Simulation summary

formula  symmetry  case  method  remark  γ_surf [J/m^2]  observed
(11-20)-oriented CaMg surface  R-3m, No. 166  film thickness 7.4 Å  AM05  -  0.70  -
(010)-oriented ordered Ga0.4Al0.6 surface  C2/m, No. 12  film thickness 5.9 Å  SevenNet-l3i5 (machine-learned potential)  -  0.56  -
(11-20)-oriented ZnLa2P2Te surface  P-6m2, No. 187  film thickness 6.9 Å  RPBE  doubtful: it includes the strain energy of another functional's geometry  0.60  -
(100)-oriented LaFeSi surface  P4/nmm, No. 129  film thickness 12.1 Å  r2SCAN  doubtful  1.46  -
(11-20)-oriented GaAlNAs surface  R3m, No. 160  film thickness 5.3 Å  PBE  -  0.37  -
Pb3SSeTe  P3m1  (11-20) surface, 6.6 Å film  PBE  -  0.38  -
(001)-oriented dicalcium cuprate surface  Immm, No. 71  film thickness 6.0 Å  LDA+U  doubtful: it includes the strain energy of another functional's geometry  1.03  -
(100)-oriented BaZrGe2 surface  Pmn2_1, No. 31  film thickness 5.8 Å  PBE  doubtful: it includes the strain energy of another functional's geometry  0.45  -
(110)-oriented TiNbRu2 surface  P4/mmm, No. 123  film thickness 4.4 Å  SevenNet-0 (machine-learned potential)  -  1.24  -
(11-20)-oriented Ga2CS surface  R3m, No. 160  film thickness 7.0 Å  PBE  -  0.97  -
TiO2  Pnma  (010) surface, 5.7 Å film  PBE  -  0.21  TiO2 (rutile, P42/mnm): mean surface energy = 2.2 J/m² (surface enthalpy)
(100)-oriented ferroelectric orthorhombic hafnium dioxide surface  -  film thickness 10.4 Å  PET-OMAD-S+D3(BJ) (machine-learned potential)  -  1.97  -
(11-20)-oriented tr3-calcium disilicide surface  -  film thickness 3.8 Å  PBEsol  -  1.02  -
Ca3SSe2  P-6m2  (11-20) surface, 10.2 Å film  r²SCAN+rVV10  doubtful: it includes the strain energy of another functional's geometry  0.94  -
(100)-oriented InAl2Sb3 surface  I-4m2, No. 119  film thickness 4.4 Å  r2SCAN  -  0.48  -
MgZnO2  R-3m  (11-20) surface, 9.0 Å film  WC  doubtful: it includes the strain energy of another functional's geometry  1.86  -
(001)-oriented elemental iron surface  Fm-3m, No. 225  film thickness 3.4 Å  LDA  doubtful  3.88  Fe (phase not stated): mean surface energy = 2.08 J/m² (at melting point)
(010)-oriented ordered NiGe0.5Si0.5 surface  P2_1/m, No. 11  film thickness 3.4 Å  SevenNet-0 (machine-learned potential)  -  1.23  -
(111)-oriented L12 trinickel silicide surface  -  film thickness 10.0 Å  PBEsol  -  2.26  -
(110)-oriented rock-salt rubidium bromide surface  Fm-3m, No. 225  film thickness 9.9 Å  r2SCAN  -  0.23  -
(111)-oriented nickel surface  -  film thickness 6.1 Å  r2SCAN  doubtful  2.08  Ni (Fm-3m): mean surface energy = 1.9 J/m² (at high temperature, weighted wire creep)
(001)-oriented Ru2Al3 surface  I4/mmm, No. 139  film thickness 21.5 Å  LDA (VWN)  doubtful: it includes the strain energy of another functional's geometry  1.50  -
CdAl4  R-3m  (10-11) surface, 10.0 Å film  PBE  -  0.69  -
(110)-oriented PdNiGaAl surface  P4mm, No. 99  film thickness 6.2 Å  PBE  doubtful: it includes the strain energy of another functional's geometry  1.20  -
(010)-oriented In3PAsSb surface  Cm, No. 8  film thickness 4.4 Å  SCAN  doubtful: it includes the strain energy of another functional's geometry  0.44  -
TaMoCo2  Pmmm  (110) surface, 8.6 Å film  r2SCAN  doubtful: it includes the strain energy of another functional's geometry  2.73  -
LaTeF  P4/nmm  (100) surface, 6.4 Å film  SevenNet-0+D3(BJ) (machine-learned potential)  -  0.80  -
(110)-oriented WNi4 surface  I4/m, No. 87  film thickness 4.0 Å  vdW-DF  doubtful: it includes the strain energy of another functional's geometry  2.57  -
β-NaS  P63/mmc  (11-20) surface, 4.5 Å film  SevenNet-l3i5 (machine-learned potential)  -  0.31  -
(110)-oriented MnPd2Li surface  Fm-3m, No. 225  film thickness 8.5 Å  SevenNet-0 (machine-learned potential)  -  1.02  -
HfWO4  Cmmm  (010) surface, 3.5 Å film  PET-OMAD-S (machine-learned potential)  -  1.28  -
YNi2B2C  I4/mmm  (100) surface, 3.5 Å film  PBE  doubtful: it includes the strain energy of another functional's geometry  2.29  -